Simulation summary

formula, space group, system, measured, functional, remark, result
BiInSe3, -, "nanosheet, uniaxially strained in-plane by +2.4%, normal to a shortest lattice vector", -, LDA, -, ionization energy 6.04 eV
wurtzite MgO, "P63mc, no. 186", uniaxial strain ε = +1.6% along [0001], -, PBE, doubtful, lowest zone-center optical phonon frequency (negative if imaginary) 157.1 cm-1
Co3NiGe4, "R3, no. 146", "(0001) plane strained biaxially by +1.6%, remaining dimensions unchanged", -, BLYP, -, ΔE vs. the undeformed cell 3.346 meV/atom; mean in-plane normal stress in the tension-positive convention 2.372 GPa
hexagonal close-packed Al, -, initial structure: hcp, "Al (Fm-3m): Young's modulus 69 GPa (293 K); Al (fcc, Fm-3m): shear modulus 25 GPa (298 K)", EAM (force field), -, modulus of rigidity (Hill average) 31.61 GPa; Young's modulus (Voigt–Reuss–Hill average) 84.09 GPa; elastic modulus C11 131.0 GPa; elastic modulus C12 62.28 GPa; elastic modulus C13 53.96 GPa; elastic modulus C33 139.9 GPa
Ti2WPdSi4, "Pm, no. 6", -, -, MACE-MPA-0 (machine-learned potential), doubtful: it relaxed to a cell whose proportions differ from the given one's by over 8%; without LO-TO splitting, highest Γ-point phonon frequency 401 cm-1
AgCu2In, "F-43m, no. 216", -, -, r2SCAN, -, formation energy per atom 0.08 eV per atom
La2ScLuO6, "P4/mmm, no. 123", -, -, PBE, -, mean atomic volume 14.3 Å3/atom
FeNiB2, "Amm2, no. 38", "uniaxial [010] strain of +2%, laterally clamped", -, PBEsol, -, "average DOS within approximately ±0.2 eV of the Fermi level 0.443 states/eV per atom; mean Fermi velocity ⟨v_F⟩ 3.092 10⁵ m/s; spin polarisation in the vicinity of the Fermi level 6.36 %; maximum local spin moment 0.999 μB; uniaxial stress (+ tensile, − compressive) 7.162 GPa"